Calculated properties

SrCuAs (I41md), neutral Cu-on-As antisite, 54-atom cell, from the pure elements by DFT-r2SCAN -> formation energy 3.22 eV